Simulation summary

- near-interface C_Si defect in SiO₂/4H-SiC(1-100), at a depth of 1.3 Å in amorphous SiO₂ from interface 1, 4-fold coordinated by O: hybrid DFT (HSE06) (remark: one site in one model; one charge is only metastable; this method missed its lab check) thermodynamic transition level ε(+1/0) relative to the 4H-SiC valence band maximum -0.37 eV, E_CBM − ε(+1/0) in 4H-SiC 3.51 eV, defect level (+1/0) above E_V of a-SiO₂ 1.81 eV, E_C − E_t (+1/0, a-SiO₂) 5.66 eV